NiSi2P3 (space group Imm2), (100) surface, 3.5 Å film
functional: WC
electron work function: 5.1 eV

Mo₂C (molybdenum hemicarbide) (space group P3̄1m)
functional: vdW-DF-cx
density of states N(E) averaged over approximately EF ± 0.2 eV: 0.655 states/eV per atom

Ba₄Mg₂AsO₅ (space group P1), well-separated dopants
functional: r2SCAN meta-GGA
theoretical largest eigenvalue gap in the neighborhood of the Fermi level: 1.639 eV
theoretical energy gap between occupied and unoccupied states: 1.639 eV

Y₅Ru₄Ni(110) surface (space group P4/mmm), 9.5 Å thick film
functional: r2SCAN meta-GGA
remark: doubtful
density of states N(E) averaged over approximately EF ± 0.2 eV: 0.878 states/eV per atom

Ra₂LaOsO₆ (space group Fm3̄m), neutral O-site vacancy (VO), 30-atom host supercell
functional: HSE06 hybrid DFT
remark: not the ground state
theoretical largest eigenvalue gap in the neighborhood of the Fermi level: 1.010 eV
theoretical energy gap between occupied and unoccupied states: 0.000 eV
total spin magnetic moment of the cell: 9 μB
largest local spin magnetic moment μ_spin: 1.828 μB

Heusler MnFe₂Si
functional: MS-B86bl
density of states N(E) averaged over approximately EF ± 0.4 eV: 0.720 states/eV per atom
DOS spin polarization near EF: 97.65 %
largest local spin magnetic moment μ_spin: 2.591 μB

SnGe2 (space group I41/amd), (001) surface, 9.0 Å film, hydrogen-capped
functional: HSE06 hybrid DFT
electron affinity: 3.8 eV

Rh₃Sn(101̄0) surface (space group P6₃/mmc), 4.8 Å thick film
functional: HSE06 hybrid DFT
density of states N(E) averaged over approximately EF ± 0.2 eV: 0.548 states/eV per atom

La3Ir, (100) film, about 11 Å thick, with Y for the outermost La
functional: DFT (PBEsol)
density of states N(E) averaged over approximately EF ± 0.2 eV: 1.282 states/eV per atom

B11 TiAu, Au-site Ge (GeAu), 1 of 16 replaced
functional: DFT (PBEsol)
density of states N(E) averaged over approximately EF ± 0.4 eV: 0.600 states/eV per atom

CrIr (space group Cmmm), (100) surface, 11.4 Å film
functional: r²SCAN+rVV10
remark: doubtful: the run may have ended in a false, metastable or unconverged electronic or spin state
specific surface energy: 3.2 J m-2

Hf₃Ge₂ (space group P4/mbm), Hf-site Co (CoHf) (6-fold site), x_Co = 16.7%
functional: r²SCAN+SOC
density of states N(E) averaged over approximately EF ± 0.4 eV: 0.536 states/eV per atom

YC₃O₆H₃ (space group R3m), neutral C-site vacancy (VC), 26-atom host supercell
functional: HSE06 hybrid DFT
largest displacement of a host atom: 0.752 Å

CaPd₇ (space group Fm3̄m), neutral Pd-site vacancy (VPd) (next to 12 Pd), 32-atom supercell, Pd-rich conditions
functional: r²SCAN+SOC
defect formation enthalpy ΔHf: 2.0 eV

Ca₆GeO₈ (space group Fm3̄m), neutral Ge antisite on the Ca site (GeCa), 30-atom host supercell
functional: HSE06 hybrid DFT
theoretical largest eigenvalue gap in the neighborhood of the Fermi level: 2.800 eV
theoretical energy gap between occupied and unoccupied states: 2.800 eV

HfPd9Zn2 (space group P4/mmm), Pt substituting for Pd (site 2 of 4), 1 in 36
functional: r2SCAN meta-GGA
a: 3.930 Å
c-axis length: 11.65 Å
mean dopant–neighbour distance over the 12 closest atoms: 2.746 Å
relative change in volume per atom: 0.034 %

Cu₄ZnCdO₈ (space group F4̄3m)
functional: DFT-LDA
remark: doubtful: it includes the strain energy of another functional's geometry
formation energy per atom: -1.0 eV per atom

Zn₂AlIn₃Si₂N₈ (space group C2)
functional: SG4
energy of mixing ΔE_mix (reference states: ZnAl₂SiN₄ and ZnIn₂SiN₄, both in space group I4̄2m): 12.38 meV atom⁻¹

SrPt5Sb (space group P-1), neutral Sb-on-Pt antisite (site 2 of 5), 42-atom cell
functional: v2-sregTM
density of states N(E) averaged over approximately EF ± 0.4 eV: 0.591 states/eV per atom

TiW₂Mn(100) surface (space group P4/nmm), 4.3 Å thick film
functional: r2SCAN meta-GGA
remark: doubtful
mean distance to the closest neighbouring atom: 2.580 Å
slab thickness between the outermost nuclei: 2.579 Å
minimum nearest-neighbour distance: 2.524 Å

Te2As2S (space group R-3m), sheet, 1 layer
functional: HSE06+D3
valence band maximum below the vacuum level: 5.2 eV

Pt (platinum) (space group I4/mmm), (110) face, 7.1 Å thick film
functional: r2SCAN meta-GGA
specific surface energy: 1.6 J m-2
experiment: Pt (Fm-3m): mean surface energy 2.28 J/m² (solid at melting point)

Ag₃AuAl₄S₂Te₆ (space group P1)
functional: DFT (PBEsol)
formation energy per atom: -0.4 eV per atom

W₂Co₃Ni₃ (space group R32)
functional: DFT-LDA
remark: doubtful: it includes the strain energy of another functional's geometry
formation energy per atom: -0.1 eV per atom

EuH2C2O6 (space group Amm2), B substituting for C (site 1 of 3), 1 in 8
functional: PET-OMat-S+D3(BJ) (machine-learned potential)
substitution energy: -1.7 eV

CaLaPdCu (space group F-43m), neutral Cu-on-Pd antisite, 32-atom cell, from the pure elements
functional: DFT (PBEsol)
defect formation enthalpy ΔHf: 1.2 eV

TaWS₃Se (space group Cm), sheet, thickness of 3 layers
functional: rVV10
theoretical band gap: 0.0 eV

MgRh₂ (space group Fd3̄m), Rh-site Pt (PtRh), 1 of 16 replaced
functional: DFT (PBEsol)
density of states N(E) averaged over approximately EF ± 0.4 eV: 0.992 states/eV per atom

Ti3Ir2NiGa3 (space group P-62m), (10-10) surface, 12.3 Å film
functional: DFT (PBEsol)
density of states N(E) averaged over approximately EF ± 0.2 eV: 0.772 states/eV per atom

TiTaV₂Ge₂ (space group P4mm)
functional: r2SCAN meta-GGA
a: 3.573 Å
c-axis length: 7.071 Å

MgV₂O₄ (space group I4₁/amd), Mg-site Al (Al_{Mg}), 1 of 4 replaced
functional: r2SCAN meta-GGA
remark: not the ground state
substitution energy: -0.3 eV

HfTaNb₂S₈ (space group C2/m), sheet, thickness 1 layer
functional: HSE06+D3(BJ)
remark: doubtful: it includes the strain energy of another functional's geometry
formation energy per atom: -1.2 eV per atom